Calculated properties

- La₂CCl (#166): optB88-vdW average DOS within approximately ±0.4 eV of the Fermi level 0.334 states/eV per atom
- InCu₃O₂ (indium copper oxide) (#3), (100) surface plane, 13.7 Å thick: PBEsol (remark: doubtful: it includes the strain energy of another functional's geometry) surface energy 0.60 J m⁻²
- InGaAsBi(112̄0) slab (#160), 6.6 Å thick: PBEsol (remark: doubtful: the gap is so narrow that the bands may be crossed or inverted) calculated band gap 0.05 eV
- Fe₂C (iron carbide) (#58): PBEsol average DOS within approximately ±0.2 eV of the Fermi level 0.817 states/eV per atom, electron spin polarization in an energy window around E_F -51.12 %, largest on-site spin moment 1.540 Bohr magnetons
- AlSb (aluminum antimonide) (#1): PBE average DOS within approximately ±0.4 eV of the Fermi level 0.443 states/eV per atom
- GaAlSe₃ (gallium aluminum selenide) (#9), (010) surface plane, 10.3 Å thick: PBEsol EA 4.33 eV
- Ga₂Te₂S (#9), neutral Ga vacancy defect (next to 1 S and 3 Te), 40-atom simulation cell: HSE06 calculated largest energy gap near the Fermi level 0.851 eV, calculated energy gap between occupied and unoccupied states 0.337 eV, largest on-site spin moment 0.202 Bohr magnetons
- MgZnO₂ (magnesium zinc oxide) (#123), (110) surface plane, 8.6 Å thick: PBE ⟨d_NN⟩ 2.135 Å, slab thickness between the outermost nuclei 6.579 Å, minimum interatomic distance 2.110 Å
- AgBiO2 (R-3m): PBE length of lattice vector a 3.698 Å, density 7.641 g cm⁻³, ⟨d_NN⟩ 2.159 Å, average bond length from Bi to its 6 closest atoms 2.414 Å
- TiMoSSe₃ (#156), neutral Ti vacancy defect (next to 6 Se), 36-atom simulation cell: PBE+D3(BJ) average DOS within approximately ±0.4 eV of the Fermi level 0.303 states/eV per atom
- Pt₂GeSi (#6): PBE average DOS within approximately ±0.4 eV of the Fermi level 0.258 states/eV per atom
- PdSe2 (Pa-3), (001) surface, 12.5 Å film: r²SCAN ⟨d_NN⟩ 2.452 Å, slab thickness between the outermost nuclei 11.04 Å, minimum interatomic distance 2.372 Å
- NaAlTe₂ (sodium aluminum telluride) (#38), neutral antisite Al on the Na sublattice, 36-atom simulation cell: PBE+D3(BJ) average DOS within approximately ±0.4 eV of the Fermi level 0.291 states/eV per atom
- TiGeSi(001) slab (#13), 6.1 Å thick: PBE ⟨d_NN⟩ 2.524 Å, slab thickness between the outermost nuclei 5.280 Å, minimum interatomic distance 2.456 Å
- TaTiSi2 (Cmmm), (100) surface, 3.6 Å film: PW91 vacuum work function 3.64 eV
- Ta₃W₃N₄ (tantalum tungsten nitride) (#99), O-on-N substitution (site 4 of 4), doped with 25% oxygen: PBEsol average DOS within approximately ±0.4 eV of the Fermi level 0.323 states/eV per atom